compound	symmetry	system	theory	E_vac − E_VBM [eV]	lab value
BaFeSi4O10	P21212	(001) surface, ending in Ba over 2 O, from the bulk band edges	HSE	3.67	-
Zn2Sn2SbP3	C2, No. 5	(001) facet, terminated by half a layer of Sb, with Zn beneath, from the bulk band edges	HSE	4.64	-
ZnSe	R3m, No. 160	(11-20) facet, ZnSe-terminated, with ZnSe beneath, from the bulk band edges	HSE	6.29	ZnSe (phase not stated): ionisation energy 6.82 eV (photothreshold)
La2N2Se	C2/c	(001) surface, ending in N over La, from the bulk band edges	HSE	4.11	-